First-principles data

Compound  Symmetry  Case  Theory  Remark  Result
trigonal Zr₂Sn₃SSe₉  P3m1  -  PET-OMat-S+D3(BJ) (machine-learned potential)  -  elastic stiffness coefficient c44 11.28 GPa; isotropic Poisson ratio (VRH) 0.257
LaMnNP  P4/nmm  -  DFT-r2SCAN  doubtful  elastic stiffness coefficient c44 95.99 GPa; μ_orb of the most magnetic element 0.011 Bohr magnetons; isotropic Poisson ratio (VRH) 0.249; longitudinal wave velocity of the polycrystalline aggregate 6.601 km/s; transverse acoustic velocity vT in polycrystalline form 3.817 km/s; elastic Debye temperature θD 511.7 K
rhombohedral La₂PbTiO₆ (lanthanum lead titanium oxide)  R3  -  SevenNet-0 (machine-learned potential)  -  elastic stiffness coefficient c44 32.25 GPa; isotropic Poisson ratio (VRH) 0.343; longitudinal wave velocity of the polycrystalline aggregate 4.433 km/s; transverse acoustic velocity vT in polycrystalline form 2.167 km/s; elastic Debye temperature θD 287.1 K
Zr3N  P6322  on the lattice of Zr3O  DFT-r2SCAN  -  elastic stiffness coefficient c44 67.65 GPa; isotropic Poisson ratio (VRH) 0.305; longitudinal wave velocity of the polycrystalline aggregate 6.030 km/s; transverse acoustic velocity vT in polycrystalline form 3.195 km/s; elastic Debye temperature θD 406.0 K
Cd2Be3Se5  I-4m2  -  MACE-MPA-0 (machine-learned potential)  -  elastic stiffness coefficient c44 30.50 GPa; isotropic Poisson ratio (VRH) 0.307; longitudinal wave velocity of the polycrystalline aggregate 4.435 km/s; transverse acoustic velocity vT in polycrystalline form 2.342 km/s; elastic Debye temperature θD 278.8 K
tetragonal Zn-Au-Al compound Zn₂AuAl  P4/mmm  -  DFT-PBEsol  -  elastic stiffness coefficient c44 5.08 GPa; isotropic Poisson ratio (VRH) 0.428
tetragonal ZrNbAg₁₂Sb₂ (zirconium niobium silver antimonide)  I4/mmm  -  PET-OMat-S (machine-learned potential)  -  elastic stiffness coefficient c44 37.92 GPa; isotropic Poisson ratio (VRH) 0.398
tetragonal Co-Pd compound CoPd₃  P4/nmm  -  PET-OMat-S (machine-learned potential)  -  elastic stiffness coefficient c44 72.74 GPa; isotropic Poisson ratio (VRH) 0.351; longitudinal wave velocity of the polycrystalline aggregate 4.667 km/s; transverse acoustic velocity vT in polycrystalline form 2.235 km/s; elastic Debye temperature θD 308.6 K